Calculated properties

[transition-state theory with Eckart tunneling on PBE0-D3(BJ)//ωB97X-D3(BJ)] ligand redistribution BBr₃(g) + SiCl(CH₃)₃(g) → BBr₂Cl(g) + SiBr(CH₃)₃(g) (remark: not checked against measurements): log₁₀ of the rate coefficient in cm³ molecule⁻¹ s⁻¹ at 100 °C in the high-pressure limit = -28.4, log₁₀ of the rate coefficient in cm³ molecule⁻¹ s⁻¹ at 200 °C in the high-pressure limit = -25.6, log₁₀ of the rate coefficient in cm³ molecule⁻¹ s⁻¹ at 300 °C in the high-pressure limit = -23.8, log₁₀ of the rate coefficient in cm³ molecule⁻¹ s⁻¹ at 400 °C in the high-pressure limit = -22.4
[transition-state theory with Eckart tunneling on PBE0-D3(BJ)//ωB97X-D3(BJ)] gas-phase ligand exchange Ru(Me-amd)2(CO)2 + SiH2I2 → Ru(Me-amd)I(CO)2 + SiH2IN(C(CH3)(NCH3))(CH3), Me-amd: N,N'-dimethylacetamidinate (remark: not checked against measurements; overstated, as the saddle lies below the reactants): log₁₀ of the rate coefficient in cm³ molecule⁻¹ s⁻¹ at 100 °C in the high-pressure limit = -16.5, log₁₀ of the rate coefficient in cm³ molecule⁻¹ s⁻¹ at 200 °C in the high-pressure limit = -16.6, log₁₀ of the rate coefficient in cm³ molecule⁻¹ s⁻¹ at 300 °C in the high-pressure limit = -16.7, log₁₀ of the rate coefficient in cm³ molecule⁻¹ s⁻¹ at 400 °C in the high-pressure limit = -16.7
[transition-state theory with Eckart tunneling on r²SCAN-D4//ωB97X-D3(BJ)] reaction Al(N(CH₃)₂)3(g) + Si₂H₆(g) → Al(N(CH₃)₂)2(SiH₃)(g) + SiH₃N(CH₃)₂(g) (remark: not checked against measurements): log₁₀ of the rate coefficient in cm³ molecule⁻¹ s⁻¹ at 100 °C in the high-pressure limit = -21.9, log₁₀ of the rate coefficient in cm³ molecule⁻¹ s⁻¹ at 200 °C in the high-pressure limit = -20.5, log₁₀ of the rate coefficient in cm³ molecule⁻¹ s⁻¹ at 300 °C in the high-pressure limit = -19.5, log₁₀ of the rate coefficient in cm³ molecule⁻¹ s⁻¹ at 400 °C in the high-pressure limit = -18.8
[transition-state theory with Eckart tunneling on r²SCAN-D4//ωB97X-D3(BJ)] gas-phase ligand exchange CpIr(COD) + N₂H₄ → Ir(NH₂NH)(COD) + CpH, cod: 1,5-cyclooctadiene (remark: the same calculation in ωB97M-V missed its lab check on rates): log₁₀ of the rate coefficient in cm³ molecule⁻¹ s⁻¹ at 100 °C in the high-pressure limit = -27.9, log₁₀ of the rate coefficient in cm³ molecule⁻¹ s⁻¹ at 200 °C in the high-pressure limit = -25.1, log₁₀ of the rate coefficient in cm³ molecule⁻¹ s⁻¹ at 300 °C in the high-pressure limit = -23.3, log₁₀ of the rate coefficient in cm³ molecule⁻¹ s⁻¹ at 400 °C in the high-pressure limit = -22.0
[transition-state theory with Eckart tunneling on CCSD(T)//ωB97X-D3(BJ)] ligand redistribution MoH(O)₂Br(g) + AlH₃(g) → MoH₂(O)₂(g) + AlH₂Br(g) (remark: not checked against measurements; in ωB97M-V at 300 °C it's limited by collisions, so only an upper bound; overstated, as the saddle lies below the reactants; the pair may be trapped as a complex; its basis overbinds saddles with such heavy atoms, so the barrier is probably too low): log₁₀ of the rate coefficient in cm³ molecule⁻¹ s⁻¹ at 100 °C in the high-pressure limit = -9.5, log₁₀ of the rate coefficient in cm³ molecule⁻¹ s⁻¹ at 200 °C in the high-pressure limit = -9.5, log₁₀ of the rate coefficient in cm³ molecule⁻¹ s⁻¹ at 300 °C in the high-pressure limit = -9.4, log₁₀ of the rate coefficient in cm³ molecule⁻¹ s⁻¹ at 400 °C in the high-pressure limit = -9.4
[transition-state theory with Eckart tunneling on ωB97M-V//ωB97X-D3(BJ)] RhCl₃ + HN(CH₃)₂ → Rh(N(CH₃)₂)Cl₂ + HCl (protonolysis, gas phase) (remark: this method missed its lab check on rates; a ground state's spin is unsure; needs a change of spin, so may be far slower; overstated, as the saddle lies below the reactants; the pair may be trapped as a complex): log₁₀ k_∞ at 100 °C (singlet PES, k_∞ in cm³ molec⁻¹ s⁻¹) = -9.5, log₁₀ k_∞ at 200 °C (singlet PES, k_∞ in cm³ molec⁻¹ s⁻¹) = -9.7, log₁₀ k_∞ at 300 °C (singlet PES, k_∞ in cm³ molec⁻¹ s⁻¹) = -10.3, log₁₀ k_∞ at 400 °C (singlet PES, k_∞ in cm³ molec⁻¹ s⁻¹) = -10.8
[transition-state theory with Eckart tunneling on ωB97M-V//ωB97X-D3(BJ)] gas-phase protolysis Sc(Me-amd)Cp2 + HI → Sc(Me-amd)CpI + CpH, Me-amd: N,N'-dimethylacetamidinate (remark: this method missed its lab check on rates): log₁₀ of the rate coefficient in cm³ molecule⁻¹ s⁻¹ at 100 °C in the high-pressure limit = -20.9, log₁₀ of the rate coefficient in cm³ molecule⁻¹ s⁻¹ at 200 °C in the high-pressure limit = -19.6, log₁₀ of the rate coefficient in cm³ molecule⁻¹ s⁻¹ at 300 °C in the high-pressure limit = -18.7, log₁₀ of the rate coefficient in cm³ molecule⁻¹ s⁻¹ at 400 °C in the high-pressure limit = -18.0
[transition-state theory with Eckart tunneling on CCSD(T)//ωB97X-D3(BJ)] protonolysis reaction Al(C₂H₅)(CH₃O)₂(g) + CH₃OH(g) → Al(CH₃O)₃(g) + C₂H₆(g) (remark: the same calculation in ωB97M-V missed its lab check on rates; overstated, as the saddle lies below the reactants): log₁₀ of the rate coefficient in cm³ molecule⁻¹ s⁻¹ at 100 °C in the high-pressure limit = -13.5, log₁₀ of the rate coefficient in cm³ molecule⁻¹ s⁻¹ at 200 °C in the high-pressure limit = -13.7, log₁₀ of the rate coefficient in cm³ molecule⁻¹ s⁻¹ at 300 °C in the high-pressure limit = -13.9, log₁₀ of the rate coefficient in cm³ molecule⁻¹ s⁻¹ at 400 °C in the high-pressure limit = -13.9
[transition-state theory with Eckart tunneling on PBE0-D3(BJ)//ωB97X-D3(BJ)] gas-phase ligand exchange Ir(acac)(cod) + Al(CH3)2Cl → Ir(cod)Cl + Al(acac)(CH3)2, acac: acetylacetonate, cod: 1,5-cyclooctadiene (remark: not checked against measurements; in ωB97M-V at 300 °C it's limited by collisions, so only an upper bound; one step's saddle wasn't found in DFT; overstated, as the saddle lies below the reactants; the pair may be trapped as a complex): log₁₀ of the rate coefficient in cm³ molecule⁻¹ s⁻¹ at 100 °C in the high-pressure limit = -9.6, log₁₀ of the rate coefficient in cm³ molecule⁻¹ s⁻¹ at 200 °C in the high-pressure limit = -9.6, log₁₀ of the rate coefficient in cm³ molecule⁻¹ s⁻¹ at 300 °C in the high-pressure limit = -9.8, log₁₀ of the rate coefficient in cm³ molecule⁻¹ s⁻¹ at 400 °C in the high-pressure limit = -10.5
[transition-state theory with Eckart tunneling on PBE0-D3(BJ)//ωB97X-D3(BJ)] the gas-phase reaction CoCp(CO)2 + Si(OH)(OSiH3)3 → Co(OH)(CO)2 + Si(OSiH3)3(cyclo[CHCHCHCHCH]), second reactant: a molecular model of a lone silanol; surface modeled: silica (remark: not checked against measurements; another of the model's groups binds in the highest saddle, which may lie too low; needs a change of spin, so may be far slower; another path, which needs no crossing of spins, may set the rate): log10(k_∞/cm³ molecule⁻¹ s⁻¹) at 100 °C on the triplet surface = -38.9, log10(k_∞/cm³ molecule⁻¹ s⁻¹) at 200 °C on the triplet surface = -33.9, log10(k_∞/cm³ molecule⁻¹ s⁻¹) at 300 °C on the triplet surface = -30.9, log10(k_∞/cm³ molecule⁻¹ s⁻¹) at 400 °C on the triplet surface = -28.7
[transition-state theory with Eckart tunneling on ωB97M-V//ωB97X-D3(BJ)] the gas-phase protolysis WO2Cl2 + CH3CH2OH → WO2(CH3CH2O)Cl + HCl (remark: this method missed its lab check on rates): log₁₀ of the rate coefficient in cm³ molecule⁻¹ s⁻¹ at 100 °C in the high-pressure limit = -17.1, log₁₀ of the rate coefficient in cm³ molecule⁻¹ s⁻¹ at 200 °C in the high-pressure limit = -16.7, log₁₀ of the rate coefficient in cm³ molecule⁻¹ s⁻¹ at 300 °C in the high-pressure limit = -16.4, log₁₀ of the rate coefficient in cm³ molecule⁻¹ s⁻¹ at 400 °C in the high-pressure limit = -16.1